Simulation summary

Within r2SCAN+rVV10, cubic ZnTe(110)/monoclinic SrNb2O6(010) is found to have a work of interfacial separation of 0.45 J m⁻², a shortest interfacial contact distance of 2.05 Å and an interface dipole potential of 0.84 eV.